Computed values

BiSe2 (C2/m); r2SCAN and r2SCAN+rVV10; ε(0) 52.1
SrSiF6 (R-3m); r2SCAN (remark: has imaginary modes); ε(0) 8.5
Ba5As4 (Cmce); r2SCAN and r2SCAN+rVV10; ε(0) 20.8
DyCrO4 (I4122); r2SCAN+U and HSE06; ε(0) 13.2
BaSrAuSb (F-43m); r2SCAN and r2SCAN+rVV10; ε(0) 27.4
AgMgVO4 (Pnma); r2SCAN; ε(0) 18.5
GdBi2O4Br (P4/mmm); r2SCAN and HSE06; ε(0) 25.3
double perovskite LiLa2NbO6; r2SCAN; ε(0) 33.8
Sr2ZnBiSb (Cmc21); r2SCAN and r2SCAN+rVV10; ε(0) 18.3
BaSr2Si3O9 (P-1); r2SCAN; ε(0) 9.9
CsIO3 (R3m); r2SCAN; ε(0) 6.4
BaB12H12 (P31c); r2SCAN; ε(0) 4.3
SrHfTeO6 (P-31c); r2SCAN; ε(0) 10.4
Cd4Be3Si3O12Te (P-43n); r2SCAN; ε(0) 8.0
ZnMnO2 (Pna21); r2SCAN+U and HSE06; ε(0) 8.4
K3BiO3 (I-43m); r2SCAN; ε(0) 6.7